Crystal, Symmetry, System, Method, Result
monoclinic ordered Sn0.75Ge0.25S0.25Se1.75, Cm, "antimony-on-selenium substitution (SbSe) (site 6 of 7), substitution level 1/21", HSE06+D3(BJ), theoretical width of the largest electronic gap close to EF 0.314 eV; theoretical ε(lowest unoccupied) − ε(highest occupied) 0.000 eV
tetragonal calcium aluminum nitride (Ca4Al2N), I4_1/amd, "(110) surface plane, 5.1 Å slab", r2SCAN+D3(BJ)-ATM, γ_surf 1.08 J/m^2
monoclinic cadmium mercury sulfide (Cd2HgS3), Cm, -, M11, theoretical width of the largest electronic gap close to EF 6.362 eV; theoretical ε(lowest unoccupied) − ε(highest occupied) 6.362 eV
Ir2PdSi2, P4/mbm, "(100) surface, 10.5 Å film", r2SCAN+SOC, vacuum work function 5.07 eV